Computed values

Q: What does PBE0-D3(BJ)/SMD//B3LYP-D4 give for Ti–O bond cleavage in Ti(OH)3-OTi(OH)3 (a cluster model of TiO2) by F⁻ in aqueous solution (3 additional explicit H₂O, etchant at 1 mol L⁻¹, path starting with binding of the new group at the metal center) (remark: this method missed its lab check; includes the metal's uptake of water; the metal may hold too few waters; forms with a further bridge, which can be much lower, were left out)?
A: The Gibbs energy change ΔG for forming the prereaction complex from the separated reactants at 25 °C is 0.0 kJ mol⁻¹, the first transition-state free energy referenced to the reactants at infinite separation (titanium–fluorine bond formation, 25 °C) is 17.4 kJ mol⁻¹, the ΔG of the intermediate vs. separated reactants (bond intact, new ligand other than H2O on the metal, 25 °C) is -12.1 kJ mol⁻¹, the ΔG of TS2 vs. separated reactants (Ti–O cleavage, 25 °C) is 29.3 kJ mol⁻¹ and the Gibbs free energy change from the separated reactants to the product complex at 25 °C is 13.0 kJ mol⁻¹.

Task: estimate the PBE0-D3(BJ)/SMD//B3LYP-D4 result for the aqueous cleavage of the Y-O bond of Y(OH)2(H2O)-OSi(OH)3 (a cluster model of a silicate of Y) by HF (3 further explicit waters, etchant at 1 mol/L, a path on which the metal first binds the new group) (remark: this method missed its lab check; includes the metal's uptake of water; the metal may hold too few waters; forms with a further bridge, which can be much lower, were left out).
Answer: Gibbs energy change ΔG for forming the prereaction complex from the separated reactants at 25 °C -65.2 kJ mol⁻¹, first transition-state free energy referenced to the reactants at infinite separation (yttrium–fluorine bond formation, 25 °C) -47.6 kJ mol⁻¹, G_rel of the 1st intermediate (intact bond, new metal-bound group other than H2O, T = 25 °C, referenced to separated reactants) -87.1 kJ mol⁻¹, Gibbs free energy change from the isolated reactants to the second transition state (involving 2 H transfers) at 25 °C -64.1 kJ mol⁻¹, relative Gibbs energy ΔG of INT2 (bond uncleaved, incoming non-water group bound to the metal, 25 °C, separated reactants as zero) -63.0 kJ mol⁻¹ and G_rel of the 3rd TS (Y-O bond-breaking step, T = 25 °C, zero at isolated reactants) -50.1 kJ mol⁻¹

Q: What does DLPNO-CCSD(T)/CBS//B3LYP-D4 plus ωB97M-V/SMD solvation give for the neutral hydrolysis of the B–O bond of the borosilicate glass model cluster B(OH)F–OSi(OH)3 in water (associative pathway in pure water, 3 extra explicit H2O) (remark: this method missed its lab check)?
A: The Gibbs energy change ΔG for forming the prereaction complex from the separated reactants at 25 °C is 9.2 kJ mol⁻¹, the first transition-state free energy referenced to the reactants at infinite separation (boron–oxygen bond formation, 25 °C) is 24.6 kJ mol⁻¹, the ΔG of the first intermediate (adduct) vs. separated reactants at 25 °C is 8.7 kJ mol⁻¹, the ΔG of the second intermediate vs. separated reactants (adduct, 25 °C) is 22.8 kJ mol⁻¹, the G_rel of the 3rd intermediate (adduct, T = 25 °C, zero at isolated reactants) is 32.0 kJ mol⁻¹ and the free energy of the B–O bond-breaking transition state TS4 relative to the isolated reactants at 25 °C is 37.1 kJ mol⁻¹.

Q: What does PBE0-D3(BJ)/SMD//B3LYP-D4 give for the aqueous cleavage of the Si-O bond of Si(CH2SiH3)(OH)2-OSiH3 (a cluster model of a low-k film or a silane's monolayer) by HF (with 3 extra explicit water molecules and 1 M etchant, via an associative route) (remark: this method missed its lab check)?
A: The Gibbs energy change ΔG for forming the prereaction complex from the separated reactants at 25 °C is 15.3 kJ mol⁻¹, the G(TS1) − ΣG(isolated reactants) at 25 °C (Si–F bond formation and 2 H transfers) is 62.0 kJ mol⁻¹, the ΔG of the first intermediate (adduct) vs. separated reactants at 25 °C is 61.5 kJ mol⁻¹, the ΔG of the second intermediate vs. separated reactants (adduct, 25 °C) is 49.2 kJ mol⁻¹ and the Gibbs free energy change from the separated reactants to the product complex at 25 °C is 10.7 kJ mol⁻¹.

Task: estimate the LC-ωPBE-D3(BJ)/SMD//B3LYP-D4 result for the H2SO4-induced splitting of the Si–N bond in a water-solvated silicon nitride cluster (Si(NH2)3-NH2) (explicit solvation by 3 extra waters, 1 molar etchant in preassociated form, associative channel) (remark: this method missed its lab check).
Answer: Gibbs energy change ΔG for forming the prereaction complex from the separated reactants at 25 °C -54.7 kJ mol⁻¹, first transition-state free energy referenced to the reactants at infinite separation (silicon–oxygen bond formation, 25 °C) -39.4 kJ mol⁻¹, G_rel of the intermediate (adduct, 25 °C, separated reactants as reference) -111.1 kJ mol⁻¹, ΔG of TS2 vs. separated reactants (Si–N cleavage, 25 °C) -62.8 kJ mol⁻¹ and Gibbs free energy change from the separated reactants to the product complex at 25 °C -150.1 kJ mol⁻¹

Task: estimate the PBE0-D3(BJ)/SMD//B3LYP-D4 result for the aqueous oxidation of the Si-Si bond of Si(SiH3)(CH3)(OH)-SiH3 (a cluster model of silicon with carbon) by HO2⁻ (stepwise oxidation mechanism, 3 additional explicit waters, etchant concentration 1 mol/L) (remark: this method missed its lab check).
Answer: Gibbs energy change ΔG for forming the prereaction complex from the separated reactants at 25 °C -12.8 kJ mol⁻¹, first transition-state free energy referenced to the reactants at infinite separation (silicon–oxygen bond formation, 25 °C) 35.4 kJ mol⁻¹, G_rel of the intermediate (adduct, 25 °C, separated reactants as reference) 23.2 kJ mol⁻¹, relative Gibbs energy of TS2 at 25 °C (forming Si-O, breaking Si-Si and O-O, transferring H, separated reactants = 0) 22.7 kJ mol⁻¹ and Gibbs free energy change from the separated reactants to the product complex at 25 °C -517.9 kJ mol⁻¹

Q: What does ωB97M-V/C-PCM//B3LYP-D4 give for the hydrolysis in aqueous acid (H3O⁺) of the phosphorus–oxygen bond of PO(OH)2-OPO(OH)2 (a cluster representing phosphorus-doped silica glass) (with 3 extra explicit water molecules and 1 M etchant, via an associative route) (remark: this method missed its lab check; probably too high, as the hydronium must stay beside the bond)?
A: The Gibbs energy change ΔG for forming the prereaction complex from the separated reactants at 25 °C is 9.9 kJ mol⁻¹, the G_rel of the intermediate (adduct, 25 °C, separated reactants as reference) is 72.8 kJ mol⁻¹, the relative Gibbs energy of TS2 at 25 °C (P-O cleavage and 3 H transfers, separated reactants set to zero) is 78.5 kJ mol⁻¹ and the Gibbs free energy change from the separated reactants to the product complex at 25 °C is -16.3 kJ mol⁻¹.

Q: What does ωB97M-V/SMD//B3LYP-D4 give for the aqueous cleavage of the Si-Sb bond of SiH2(OH)-SbH2 (a cluster model of antimony-doped silicon) by HF2⁻ (with 3 extra explicit water molecules and 1 M etchant, via an associative route) (remark: this method missed its lab check)?
A: The Gibbs energy change ΔG for forming the prereaction complex from the separated reactants at 25 °C is 16.2 kJ mol⁻¹, the ΔG of the first intermediate (adduct) vs. separated reactants at 25 °C is 31.9 kJ mol⁻¹, the free energy of intermediate 2, with the bond cleaved and a new group on the centre, relative to the isolated reactants at 25 °C is 12.9 kJ mol⁻¹, the TS3 free energy referenced to the free reactants (H transfer, 25 °C) is 29.2 kJ mol⁻¹ and the Gibbs free energy change from the separated reactants to the product complex at 25 °C is -81.6 kJ mol⁻¹.

Task: estimate the LC-ωPBE-D3(BJ)/SMD//B3LYP-D4 result for In–As bond cleavage in In(OH)2(H2O)-AsH2 (a cluster model of InAs) by OH⁻ in aqueous solution (with 3 extra water molecules treated explicitly, 1 mol L⁻¹ etchant, via hydrolysis) (remark: this method missed its lab check; includes the metal's uptake of water; the metal may hold too few waters).
Answer: Gibbs energy change ΔG for forming the prereaction complex from the separated reactants at 25 °C -32.7 kJ mol⁻¹, Gibbs energy of the intermediate relative to the separated reactants (with the bond broken and no new group other than water on the metal, 25 °C) 65.0 kJ/mol, relative Gibbs energy of TS2 (hydrogen transfer, 25 °C, separated reactants as zero) 75.0 kJ mol⁻¹ and Gibbs free energy change from the separated reactants to the product complex at 25 °C 7.0 kJ mol⁻¹

Q: What does ωB97M-V/SMD//B3LYP-D4 give for the aqueous oxidation of the Ge-Si bond of GeH-Si at a corner of a ten-atom cage cut from silicon and capped with H, as on a (111) face, with Si elsewhere (a cluster model of SiGe) by peracetic acid (3 further explicit waters, etchant at 1 mol/L, multistep oxidation) (remark: this method missed its lab check)?
A: The Gibbs energy change ΔG for forming the prereaction complex from the separated reactants at 25 °C is 22.3 kJ mol⁻¹, the G(TS1) − ΣG(isolated reactants) at 25 °C (Si–O bond formation and 2 H transfers) is 94.8 kJ mol⁻¹, the Gibbs free energy of the intermediate (bond intact) relative to the separated reactants at 25 °C is 91.0 kJ mol⁻¹, the Gibbs energy of the second transition state relative to the separated reactants (Ge-O forms, Ge-Si breaks, O-O breaks and 2 H transfers, 25 °C) is 115.3 kJ/mol and the Gibbs free energy change from the separated reactants to the product complex at 25 °C is -381.1 kJ mol⁻¹.

Task: estimate the DLPNO-CCSD(T)/CBS//B3LYP-D4 plus ωB97M-V/SMD solvation result for the aqueous cleavage of the Ge-H bond of GeH2(GeH3)-H (a cluster model of germanium) by F⁻ (3 further explicit waters, etchant at 1 mol/L, direct path with no adduct) (remark: this method missed its lab check).
Answer: Gibbs energy change ΔG for forming the prereaction complex from the separated reactants at 25 °C 34.8 kJ mol⁻¹, activation free energy ΔG‡ for Ge–H scission with Ge–F bond formation and H transfer at 25 °C (referenced to infinitely separated reactants) 191.7 kJ mol⁻¹ and Gibbs free energy change from the separated reactants to the product complex at 25 °C 67.1 kJ mol⁻¹

Q: What does LC-ωPBE-D3(BJ)/SMD//B3LYP-D4 give for V–O hydrolysis (cluster: VO(OH)2-OVO(OH)2, model for: V2O5, reagent and solvent: water) (extra explicit H2O: 3, medium: pure water, reaction: hydrolysis) (remark: this method missed its lab check; includes the metal's uptake of water; the metal may hold too few waters; forms with a further bridge, which can be much lower, were left out)?
A: The Gibbs energy change ΔG for forming the prereaction complex from the separated reactants at 25 °C is 24.1 kJ mol⁻¹, the ΔGTS relative to the free reactants for V–O bond scission at 25 °C is 65.1 kJ mol⁻¹ and the Gibbs free energy change from the separated reactants to the product complex at 25 °C is 38.9 kJ mol⁻¹.

Task: estimate the ωB97M-V/SMD//B3LYP-D4 result for the aqueous cleavage of the Si-N bond of SiF3-NHSi(OH)3 (a cluster model of silicon nitride) by OH⁻ (3 further explicit waters, etchant at 1 mol/L, associative path) (remark: this method missed its lab check).
Answer: Gibbs energy change ΔG for forming the prereaction complex from the separated reactants at 25 °C -21.9 kJ mol⁻¹, free energy of TS1 (Si–O formation with H transfer) relative to the isolated reactants at 25 °C -6.7 kJ mol⁻¹, ΔG of the first intermediate (adduct) vs. separated reactants at 25 °C -81.5 kJ mol⁻¹, ΔG_TS2 relative to the free reactants (Si-O bond forming, T = 25 °C) -28.7 kJ mol⁻¹, ΔG of the second intermediate vs. separated reactants (adduct, 25 °C) -30.4 kJ mol⁻¹ and relative free energy of TS3 (2 H transfers, 25 °C, isolated reactants = 0) -15.8 kJ mol⁻¹

Task: estimate the PBE0-D3(BJ)/SMD//B3LYP-D4 result for peracetic acid oxidation of the Ge-H bond of the germanium model cluster GeH(GeH3)F-H in water (stepwise oxidation mechanism, 3 additional explicit waters, etchant concentration 1 mol/L) (remark: this method missed its lab check).
Answer: Gibbs energy change ΔG for forming the prereaction complex from the separated reactants at 25 °C 21.5 kJ mol⁻¹, G_rel of the intermediate (adduct, 25 °C, separated reactants as reference) 27.7 kJ mol⁻¹, Gibbs energy of the second transition state relative to the separated reactants (Ge-O forms, H-O forms, Ge-H breaks and O-O breaks, 25 °C) 105.5 kJ/mol and Gibbs free energy change from the separated reactants to the product complex at 25 °C -358.2 kJ mol⁻¹

Task: estimate the LC-ωPBE-D3(BJ)/SMD//B3LYP-D4 result for Sn–O bond cleavage in Sn(OH)3-OSn(OH)3 (a cluster model of SnO2) by F⁻ in aqueous solution (1 further explicit water, etchant at 1 mol/L, a path on which the metal first binds the new group) (remark: this method missed its lab check; includes the metal's uptake of water; the metal may hold too few waters; with so few waters the separated reactants lie too high, so the etchant seems too reactive; forms with a further bridge, which can be much lower, were left out).
Answer: Gibbs energy change ΔG for forming the prereaction complex from the separated reactants at 25 °C -43.7 kJ mol⁻¹, G_rel of the 1st intermediate (intact bond, new metal-bound group other than H2O, T = 25 °C, referenced to separated reactants) -88.4 kJ mol⁻¹, relative Gibbs energy of TS2 (hydrogen transfer, 25 °C, separated reactants as zero) -40.5 kJ mol⁻¹, relative Gibbs energy ΔG of INT2 (bond uncleaved, incoming non-water group bound to the metal, 25 °C, separated reactants as zero) -106.0 kJ mol⁻¹, G_rel of the 3rd TS (Sn-O bond-breaking step, T = 25 °C, zero at isolated reactants) -36.0 kJ mol⁻¹ and Gibbs free energy change from the separated reactants to the product complex at 25 °C -39.8 kJ mol⁻¹

Task: estimate the r2SCAN-D4/SMD//B3LYP-D4 result for the HF-induced splitting of the Si–N bond in a water-solvated silicon nitride cluster (Si(NH2)F2-N(SiH3)2) (with 3 extra explicit water molecules and 1 M etchant, via an associative route) (remark: this method missed its lab check).
Answer: Gibbs energy change ΔG for forming the prereaction complex from the separated reactants at 25 °C 26.8 kJ mol⁻¹, G(TS1) − ΣG(isolated reactants) at 25 °C (Si–F bond formation and 4 H transfers) 30.8 kJ mol⁻¹, ΔG of the first intermediate (adduct) vs. separated reactants at 25 °C -36.0 kJ mol⁻¹, ΔG_TS2 relative to the free reactants (Si-O bond forming, T = 25 °C) -25.3 kJ mol⁻¹, ΔG of the second intermediate vs. separated reactants (adduct, 25 °C) -49.3 kJ mol⁻¹ and relative free energy of TS3 (3 H transfers, 25 °C, isolated reactants = 0) -26.5 kJ mol⁻¹